Simulation summary

1. orthorhombic Cu2HgSiS2Te2 (No. 42): r2SCAN mass density 5.932 g/cm^3, average nearest-neighbor distance 2.362 Å, lattice parameter along the a axis 8.306 Å, b-axis lattice constant 8.338 Å, unit cell dimension c 10.91 Å, Si-site bond length averaged over the 4 nearest neighbours 2.335 Å
2. rhombohedral AgRhSe2 (No. 166): r2SCAN mass density 7.873 g/cm^3, average nearest-neighbor distance 2.610 Å, lattice parameter along the a axis 3.679 Å, Ag-site bond length averaged over the 6 nearest neighbours 2.899 Å
3. triclinic Ge2BiSbTe5 (No. 1): r2SCAN mass density 6.256 g/cm^3, average nearest-neighbor distance 2.820 Å, lattice parameter along the a axis 7.474 Å, b-axis lattice constant 7.503 Å, unit cell dimension c 11.63 Å, Ge-site bond length averaged over the 6 nearest neighbours 3.083 Å
4. tetragonal SiTe2 (No. 140): PBEsol mass density 6.287 g/cm^3, average nearest-neighbor distance 2.948 Å, lattice parameter along the a axis 6.480 Å, unit cell dimension c 7.129 Å, Si-site bond length averaged over the 8 nearest neighbours 3.020 Å; vs observed: SiTe2 (phase not stated): density 4.39 g/cm³
5. tetragonal V2FeGaN (No. 123): r2SCAN mass density 6.875 g/cm^3, average nearest-neighbor distance 2.091 Å, lattice parameter along the a axis 3.911 Å, unit cell dimension c 3.813 Å, V-site bond length averaged over the 2 nearest neighbours 1.955 Å
6. trigonal BaRuCoO6 (No. 162): PBEsol mass density 5.202 g/cm^3, average nearest-neighbor distance 1.959 Å, lattice parameter along the a axis 5.108 Å, unit cell dimension c 11.11 Å, Ba-site bond length averaged over the 6 nearest neighbours 2.665 Å
7. monoclinic MgSb2O6 (No. 12): r2SCAN mass density 5.459 g/cm^3, average nearest-neighbor distance 1.936 Å, lattice parameter along the a axis 9.921 Å, b-axis lattice constant 3.819 Å, unit cell dimension c 6.606 Å, lattice parameter β (conventional cell) 117.8 °; vs observed: MgSb2O6 (byströmite, P42/mnm): density 5.99 g/cm³ (calculated from X-ray cell)
8. orthorhombic Ba3PbO4 (No. 65): HSE06 mass density 7.008 g/cm^3, average nearest-neighbor distance 2.710 Å, lattice parameter along the a axis 7.705 Å, b-axis lattice constant 10.87 Å, unit cell dimension c 3.866 Å, Pb-site bond length averaged over the 6 nearest neighbours 2.714 Å
9. Lu3InC (Pm-3m): r2SCAN mass density 9.995 g/cm^3, average nearest-neighbor distance 2.581 Å, lattice parameter along the a axis 4.766 Å, In-site bond length averaged over the 12 nearest neighbours 3.370 Å
10. triclinic FePt3Ni2 (No. 1), Cm-ordered: r2SCAN mass density 15.54 g/cm^3, average nearest-neighbor distance 2.561 Å
11. orthorhombic Sc2MnCuSn4 (No. 38): PBEsol mass density 7.176 g/cm^3, average nearest-neighbor distance 2.734 Å, lattice parameter along the a axis 7.255 Å, b-axis lattice constant 4.065 Å, unit cell dimension c 10.72 Å, Sn-site bond length averaged over the 12 nearest neighbours 3.063 Å
12. orthorhombic Pt3Zn7 (No. 38): r2SCAN mass density 12.14 g/cm^3, average nearest-neighbor distance 2.630 Å, lattice parameter along the a axis 3.785 Å, b-axis lattice constant 3.696 Å, unit cell dimension c 20.39 Å, Zn-site bond length averaged over the 12 nearest neighbours 2.727 Å
13. La4Y4SnGe3N2 (Amm2): r2SCAN mass density 5.933 g/cm^3, average nearest-neighbor distance 2.697 Å, lattice parameter along the a axis 6.613 Å, b-axis lattice constant 6.613 Å, unit cell dimension c 16.33 Å, N-site bond length averaged over the 4 nearest neighbours 2.338 Å
14. monoclinic IrPt2Si4 (No. 12): r2SCAN mass density 10.66 g/cm^3, average nearest-neighbor distance 2.397 Å, lattice parameter along the a axis 11.84 Å, b-axis lattice constant 3.334 Å, unit cell dimension c 6.102 Å, lattice parameter β (conventional cell) 116.0 °
15. monoclinic Mg2Ge2P3As (No. 5): HSE06 mass density 3.313 g/cm^3, average nearest-neighbor distance 2.395 Å, lattice parameter along the a axis 12.17 Å, b-axis lattice constant 5.792 Å, unit cell dimension c 5.832 Å, lattice parameter β (conventional cell) 118.1 °
16. rhombohedral InB4P4Sb (No. 160): r2SCAN mass density 4.313 g/cm^3, average nearest-neighbor distance 2.098 Å, lattice parameter along the a axis 3.245 Å, unit cell dimension c 51.14 Å, B-site bond length averaged over the 4 nearest neighbours 2.018 Å
17. orthorhombic HfS2 (No. 62): HSE06 mass density 7.695 g/cm^3, average nearest-neighbor distance 2.621 Å, lattice parameter along the a axis 6.746 Å, b-axis lattice constant 3.838 Å, unit cell dimension c 8.088 Å, average distance from the S site to its first coordination shell 2.636 Å; vs observed: HfS2 (hexagonal, P-3m1): density 6.03 g/cm³ (theoretical density)
18. tetragonal SrCdTi2N4 (No. 99): HSE06 mass density 5.348 g/cm^3, average nearest-neighbor distance 2.015 Å, lattice parameter along the a axis 3.773 Å, unit cell dimension c 7.676 Å, Cd-site bond length averaged over the 5 nearest neighbours 2.604 Å
19. 1T-WSe2 (No. 164): r2SCAN+D3(BJ) mass density 9.205 g/cm^3, average nearest-neighbor distance 2.544 Å, lattice parameter along the a axis 3.319 Å, unit cell dimension c 6.462 Å, W-site bond length averaged over the 6 nearest neighbours 2.544 Å; vs observed: WSe2 (hexagonal, P63/mmc): density 9 g/cm³
20. orthorhombic HfTiMn3Ge4 (No. 42): PBEsol mass density 8.743 g/cm^3, average nearest-neighbor distance 2.504 Å, lattice parameter along the a axis 5.017 Å, b-axis lattice constant 8.681 Å, unit cell dimension c 11.89 Å, Ti-site bond length averaged over the 15 nearest neighbours 2.931 Å
21. orthorhombic V6Cr5Tl (No. 71): r2SCAN mass density 8.148 g/cm^3, average nearest-neighbor distance 2.468 Å, lattice parameter along the a axis 4.212 Å, b-axis lattice constant 5.999 Å, unit cell dimension c 12.42 Å, Tl-site bond length averaged over the 14 nearest neighbours 2.813 Å
22. tetragonal Ga3BP4 (No. 121), Fmm2-ordered: r2SCAN mass density 4.020 g/cm^3, average nearest-neighbor distance 2.148 Å, lattice parameter along the a axis 5.226 Å, unit cell dimension c 20.81 Å
23. trigonal Hg3STe2 (No. 156): PBEsol mass density 7.806 g/cm^3, average nearest-neighbor distance 2.686 Å, lattice parameter along the a axis 4.461 Å, unit cell dimension c 21.95 Å, Hg-site bond length averaged over the 4 nearest neighbours 2.740 Å
24. trigonal VMo3Se7Te (No. 156): r2SCAN+D3(BJ) mass density 6.714 g/cm^3, average nearest-neighbor distance 2.535 Å, lattice parameter along the a axis 3.339 Å, unit cell dimension c 26.11 Å, V-site bond length averaged over the 6 nearest neighbours 2.491 Å
25. cubic Mn3Si (No. 225), biaxial ε∥ = +1%, (001) plane: PBEsol (remark: doubtful) mass density 7.366 g/cm^3, average nearest-neighbor distance 2.417 Å, minimum first-shell coordination distance d_min of Mn 2.417 Å, distance from manganese to the furthest atom in its first coordination sphere 2.417 Å, (001) out-of-plane strain -1.091 %; vs observed: unstrained Mn3Si (low temperature form, Fm-3m): density 6.71 g/cm³ (pycnometry)
26. tetragonal Sr5Ba (No. 123): PBEsol mass density 3.044 g/cm^3, average nearest-neighbor distance 4.067 Å, lattice parameter along the a axis 4.712 Å, unit cell dimension c 14.14 Å, Ba-site bond length averaged over the 8 nearest neighbours 4.129 Å
27. trigonal WSnS2Se2 (No. 164): rev-vdW-DF2 mass density 6.676 g/cm^3, average nearest-neighbor distance 2.571 Å, lattice parameter along the a axis 3.536 Å, unit cell dimension c 12.05 Å, W-site bond length averaged over the 6 nearest neighbours 2.585 Å
28. monoclinic UV2O6 (No. 12): PBEsol mass density 6.922 g/cm^3, average nearest-neighbor distance 1.929 Å, lattice parameter along the a axis 9.866 Å, b-axis lattice constant 3.677 Å, unit cell dimension c 6.721 Å, lattice parameter β (conventional cell) 120.9 °
29. rhombohedral Lu6TaO12 (No. 148): PBEsol mass density 9.825 g/cm^3, average nearest-neighbor distance 2.093 Å, lattice parameter along the a axis 9.579 Å, unit cell dimension c 9.079 Å, Lu-site bond length averaged over the 7 nearest neighbours 2.276 Å
30. SrCu4Sn (F-43m): PBEsol mass density 7.864 g/cm^3, average nearest-neighbor distance 2.721 Å, lattice parameter along the a axis 7.300 Å, Cu-site bond length averaged over the 6 nearest neighbours 2.581 Å
31. monoclinic CaPdGa (No. 14): PBEsol mass density 5.947 g/cm^3, average nearest-neighbor distance 2.650 Å, lattice parameter along the a axis 5.887 Å, b-axis lattice constant 5.717 Å, unit cell dimension c 7.827 Å, lattice parameter β (conventional cell) 113.6 °
32. monoclinic Sr2ZrNbO6 (No. 12): r2SCAN mass density 5.594 g/cm^3, average nearest-neighbor distance 2.138 Å, lattice parameter along the a axis 9.948 Å, b-axis lattice constant 5.760 Å, unit cell dimension c 5.793 Å, lattice parameter β (conventional cell) 125.5 °